First-principles data

Calculations on CrFe11Si4 (space group R-3m) (gap: HSE06, wavelength: 193, period: 100, width: 30, height: 150) with an index that was given by hand (remark: with an index that was given by hand) yield a WGP extinction ratio at 193 nm of 21.1 dB, a wire grid polarizer transmission (193 nm) of 30 %, a refractive index n of the film at 193 nm of 1.71 and a film extinction coefficient at 193 nm of 2.13.
With r2SCAN, we obtain for Na2TiGeO5 (space group P4/nmm) a magnetic moment of 0.00 μ_B/atom.
With r2SCAN, we obtain for TbNd6Te8 (space group Fm-3m, cubic) a theoretical density of 6.69 g/cc, an energy relative to the most stable decomposition products of -1 meV per atom and a DOS at E_F of 0.47 per eV per atom.
With a learned potential, harmonic, on a structure that the potential relaxed and DFT didn't, we obtain for AgCaSi2 (space group Cmcm, orthorhombic) a frequency of the softest zone-centre optic mode with a machine-learning interatomic potential (negative when imaginary) of 92 cm⁻¹, a highest Γ-point phonon frequency without LO-TO splitting (machine-learning potential) of 448 cm⁻¹, a minimum phonon frequency over cell-doubling q-points with a machine-learned interatomic potential (negative values denote imaginary frequencies) of 44 cm⁻¹, a most negative phonon frequency (MLIP, 0 if no imaginary modes) of 0 cm⁻¹, a MLIP maximum phonon frequency of 451 cm⁻¹ and a ⟨ω_ph⟩ (ML potential) of 196 cm⁻¹.